Compound, Space group, System, Functional, Remark, Result
alpha-Ge, -, "H–P complex (H(i)–P(Ge)), at the measured lattice, charge 0, C3v symmetry, atom: the defect's H, with 1 Ge as neighbours", DFT (r2SCAN), the structure may be metastable in r2SCAN, on-site force constant along the stiffest axis (all other atoms fixed) 11.4 eV/Å²; on-site force constant along the intermediate principal axis (all other atoms fixed) 2.20 eV/Å²; self-force constant along the softest principal axis with the rest of the lattice frozen 2.19 eV/Å²; EZP(H) − EZP(D) in the harmonic approximation 60 meV
a single Ir adatom on Ir(110), -, -, transition-state theory on r²SCAN+rVV10 with PBEsol's prefactor, this method missed its lab check on barriers; the program warned about an electronic state; the slab's magnetism may be an artefact, jump rate per path in the next-easiest direction after the easiest at 25 °C 9.4e-16 s⁻¹; jump rate per path in the next-easiest direction after the easiest at 100 °C 2.5e-10 s⁻¹; jump rate per path in the next-easiest direction after the easiest at 250 °C 0.00040 s⁻¹; jump rate per path in the next-easiest direction after the easiest at 400 °C 1.1 s⁻¹
hcp Re, -, -, r²SCAN + spin-orbit coupling, not checked against measurements; the lattice has imaginary phonons at 295 K in one or more functionals, "a-axis ρ₀λ figure of merit in the constant-mean-free-path approximation 8.37 ×10⁻¹⁶ Ω m²; (ρ₀λ)_c, constant mean free path 7.15 ×10⁻¹⁶ Ω m²; product of bulk resistivity and electron mean free path, averaged over current directions, with constant mean free path 7.92 ×10⁻¹⁶ Ω m²"
single Ru adatom on the Cu(111) surface whose outermost layer is one-quarter Ge, -, -, r²SCAN+rVV10, functionals disagree on its spin; the added element's arrangement is assumed, shortest distance to an Ge atom at the most stable adsorption site 2.31 Å; height above the topmost atom of the clean surface at the most stable adsorption site 1.59 Å; QTAIM (Bader) charge at the minimum-energy site -0.05 e; absolute Hirshfeld spin moment of the adatom at its most stable site 2.03 μB
low quartz (SiO2), -, "Cu–C complex (Cu(i)–C(O)), charge +1, spin 1, about C1 symmetry, nucleus: O with 2 Si at 1.65 to 1.66 Å and 1 Cu at 2.11 Å, 3.56 Å from the atom with the most spin", DD-PBE0 on HSE06 geometries, "the ground state is unsure; the sign means little, as η is near 1", electric quadrupole interaction constant eQV_zz/h of O-17 -4.84 MHz
polar dissociation of an isolated AlO(OH) molecule to Al(OH)⁺ and O⁻ by electron impact, -, -, B2GP-PLYP-D3(BJ)//ωB97X-D3(BJ), not checked against measurements, 0 K thermochemical threshold energy 11.88 eV
decomposition of adsorbed RuH(PF2)2 to adsorbed RuH(PF2) and adsorbed PF2 on the Ru(0001) surface, -, -, r²SCAN+rVV10//rev-vdW-DF2, this method puts whole depositions too far uphill, "surface reaction energy ΔE, each adsorbate in its own cell -0.07 eV"
AlN (wurtzite), -, "stress-free, lowest unconstrained path found for polarization reversal in 48 formula units", HSE06 on r²SCAN+rVV10 geometries, -, theoretical band gap Eg (at the transition state) 5.12 eV
isolated neutral Hf–Os atom pair, -, "lowest electronic state found, spin-unrestricted", scalar-relativistic LDA, unlike r2SCAN's, N↑ − N↓ at 0.8 Å separation 0.00
solution-phase reaction SiHF2(SiH3) + H2O → SiF2(OH)(SiH3) + H2 (solvent: water), -, "undissociated molecules at 1 mol/L in pure water, no explicit solvent", r²SCAN-D4/SMD//B3LYP-D4, checked against only a few measurements, free energy of reaction ΔGr (T = 25 °C) -102.9 kJ mol⁻¹
"F-terminated Si(100)-(2×1), one F per dimer atom", -, "etch step (*Ge)2SiF2 + HF(g) → (*Ge)SiF3 + *GeH (HF breaking the Si-Ge back bond; once the site has reacted with 1 F2; Ge in place of two of the site's Si neighbours), 1.18 nm² cell", rev-vdW-DF2//r²SCAN+rVV10, r2SCAN+rVV10 missed its lab check on barriers, ΔE‡ relative to the adsorbed state 1.27 eV; energy of the TS referenced to the separated reactants 1.00 eV; barrier height for the reverse reaction 1.96 eV; max_(i<j) (Ej − Ei) along the reaction path 1.27 eV
gaseous ZnCl(hfac)⁻, -, "doublet, anion of: chloro(hexafluoroacetylacetonato)zinc", ωB97X-D3(BJ), -, Hirshfeld partial charge on zinc 0.54 e; Hirshfeld partial charge on chlorine -0.41 e; Hirshfeld charge on the hexafluoroacetylacetonato ligand -1.13 e; Hirshfeld atomic spin population of zinc 0.01; Hirshfeld atomic spin population of chlorine 0.00; Hirshfeld spin population on the hexafluoroacetylacetonato ligand 0.99
tetragonal (P42/nmc) ZrO2 with Ni on 3.12% of the cation sites and compensating vacancies on 1.56% of the O sites, -, "stress-free, one quasi-random Zr31NiO63 cell", DFT (LDA), the same calculation in r2SCAN+rVV10 missed its lab check, "mean static dielectric constant at fixed strain 38.5; lowest principal low-frequency permittivity at constant strain, electronic plus ionic 21.5; intermediate principal static dielectric constant (strain-clamped) 46.8; highest principal static relative permittivity at constant strain 47.1"
the reaction SiFI* → SiI* + F* on Si-terminated NbSi2(10-12), -, -, optB88-vdW//rev-vdW-DF2, the same calculation in rev-vdW-DF2 missed its lab check; the surface itself rearranges, "ETS − EIS, with the adsorbed reactant as initial state 0.38 eV"
a free-standing (111) film of 5 cation layers cut from monoclinic (P21/c) HfO2, -, with 6 H2O taken up on each face per 49 Å² cell, PBEsol on r²SCAN+rVV10 geometries, the same calculation in r2SCAN+rVV10 missed its lab check, "γ_surf (mean of both faces, relative to the crystal and free H2O at 0 K) -0.74 J/m^2; integral adsorption energy per H2O, starting from the uncovered film (negative for exothermic uptake) -1.084 eV"
amorphous In-Ga-Zn-O (In:Ga:Zn = 1:1:4), -, "O atom (bonded to 1 Ga and 3 Zn; 3.76 Å from the defect) at an O vacancy (charge +2; the missing O was bonded to 1 In and 3 Zn; nearest metals In at 1.6 Å, Zn at 2.5 Å, Zn at 2.5 Å, Zn at 2.7 Å and Ga at 3.0 Å)", DFT (r2SCAN), "not checked against measurements; a learned potential made the glass; without the cell's charged background, about 0.2 eV higher per unit of positive charge; with the core hole its sign may differ", "initial-state oxygen 1s core-electron binding energy minus its mean value in the film without defects 0.20 eV; O 1s binding energy shift without final-state effects, relative to the same atom in the absence of the defect 0.00 eV"
gaseous Zr(NH2)3(NMe2), -, name: triamido(dimethylamido)zirconium, ωB97X-D3(BJ), -, shortest centre–ligand Zr–N bond distance 2.027 Å; longest Zr–N distance from the central atom to a ligand 2.060 Å; smallest angle subtended at zirconium by two bonded nitrogen atoms 107 °; largest nitrogen–zirconium–nitrogen bond angle 113 °
ZnGaInO4, "P2/m, No. 10", "substitutional Se on the O site (Se(O)), with its cations ordered, on the O site with 2 Ga + 2 Zn neighbours at a mean 2.03 Å, net spin 0 μB at charge +2 and 1 μB at charge +1", HSE06 + one-dimensional multiphonon theory, "one charge is never the lowest (negative U); one vibration describes it poorly; such values missed their lab check badly, and real capture can be far faster", "direct multiphonon hole capture cross-section at 300 K, charge state +1 7.7e-21 cm²; direct multiphonon hole capture cross-section at 150 K, charge state +1 3e-23 cm²; direct multiphonon hole capture cross-section at 450 K, charge state +1 7.9e-20 cm²; hole capture coefficient Cp at 300 K by direct multiphonon capture, initial charge state +1 6.2e-14 cm³/s; Ea(σp) near 300 K, q = +1 before capture 0.17 eV"
the reaction MoBr4* + AlH2* → AlH2Br* + MoBr3* on Mo(110), -, -, optB88-vdW//rev-vdW-DF2, "the same calculation in rev-vdW-DF2 missed its lab check; the barrier may be far too high, as the path may not begin at the reactant's lowest pose; only an estimate, as no saddle converged; a reactant or product has no intact minimum", transition-state energy relative to the separately adsorbed reactants 0.37 eV
hydroxylated bixbyite In2O3(111) with 3.4×10¹⁴ cm⁻² bridging OH groups, -, "reaction O-H* + GaEt3 → O-GaEt2* + C2H6 (first ligand exchange), 1.78 nm² cell", transition-state theory on r²SCAN+rVV10, this method missed its lab check on barriers, log10 of the rate constant in s⁻¹ from the adsorbed state at 100 °C 0.8; log10 of the rate constant in s⁻¹ from the adsorbed state at 200 °C 3.3; log10 of the rate constant in s⁻¹ from the adsorbed state at 300 °C 4.9; log10 of the rate constant in s⁻¹ from the adsorbed state at 400 °C 6.0
sapphire (Al2O3), -, "substitutional Nb on the Al site (Nb(Al)), charge +2, atom: O with 1 Nb at 1.89 Å and 3 Al at 1.90 to 2.08 Å, 1.9 Å from the defect", DFT (r2SCAN), -, net Bader charge on O in the ground state -1.43 e; Bader charge difference Δq of O (defective minus pristine crystal) 0.24 e
gaseous Co(iPr-dad)2, -, "iPr-dad: 1,4-diisopropyl-1,4-diazabutadiene", ωB97M-V//PBE0-D3(BJ), spin-contaminated, energy of the broken-symmetry quartet relative to the broken-symmetry doublet 26.1 kJ/mol
"F_i defect in amorphous In-Ga oxide, cation ratio In:Ga = 1:5", -, "at a site where it rests at charge -1 as a fluoride ion, with F bonded to Ga at 2.00 Å, In at 2.22 Å, Fermi level at the conduction band minimum, against ½F2", DD-PBE0, a learned potential made the glass; not checked against measurements; one site in one model, "E_form, charge state -1 -3.78 eV"
the aqueous cleavage of the Si-H bond of Si(SiH3)3-H (a cluster model of silicon) by F⁻, -, "3 further explicit waters, etchant at 1 mol/L, direct path with no adduct", PBE0-D3(BJ)/SMD//B3LYP-D4, this method missed its lab check, "reactant-complex free energy at 25 °C, referenced to the free reactants 38.4 kJ mol⁻¹; ΔG‡ vs. separated reactants (Si–F formation, Si–H cleavage, H transfer, 25 °C) 132.6 kJ mol⁻¹; ΔGPC relative to isolated reactants (T = 25 °C) 23.7 kJ mol⁻¹"